DFT results

[r²SCAN] ScTiNi2Ga2 in P6_3/mmc: average volume per atom = 14.8 Å^3/atom
[r²SCAN+rVV10] Na2PtC2 in P-3m1: density = 4.97 g cm⁻³, formation energy with respect to competing phases = 24 meV per atom, cohesive energy per atom = 4.85 eV atom⁻¹
[r²SCAN] CsNiO2 in C2/c: density = 4.22 g cm⁻³, formation energy with respect to competing phases = 14 meV per atom, cohesive energy per atom = 4.07 eV atom⁻¹
[r²SCAN] hexagonal InGaO3 in P6_3/mmc: bulk modulus = 198 GPa
[vdW-DF-cx] ZnPtO3 in R3c: E_f = -0.91 eV atom⁻¹
[rev-vdW-DF2] GeCl2 in Pnma: density = 3.19 g cm⁻³, formation energy with respect to competing phases = -74 meV per atom
[r²SCAN] CuBeP in P4/nmm, NSP calculation: E_f = -0.22 eV atom⁻¹
[r²SCAN+U] RbCuF4 in I4/mcm, NSP calculation: E_f = -2.16 eV atom⁻¹